When thermal ALD of PtSi on Si-terminated PtSi(011) (axes b < a < c) from Pt(MeCp)(CH3)3, then Si3H8 (doses: 10 Pa for 2 s then 100 Pa for 10 s, with 5 s purges) is calculated with a mean-field microkinetic model on optB88-vdW//rev-vdW-DF2 (worse than guessing on published processes) (remark: this model missed its lab check; growth from the precursor alone may be false; the model has no sink for the precursor's carbon, so any that stays limits growth; saturation is unsure, as dense layers rebuild the surface; no growth of PtSi, with solid SiC favoured; that may be false, as this functional puts deposition too far uphill), the net Pt gain per ALD cycle at a substrate temperature of 100 °C is 0.00 atoms/nm², the net Si gain per ALD cycle at a substrate temperature of 100 °C is 0.00 atoms/nm², the net Pt gain per ALD cycle at a substrate temperature of 200 °C is 0.00 atoms/nm² and the net Si gain per ALD cycle at a substrate temperature of 200 °C is 0.00 atoms/nm².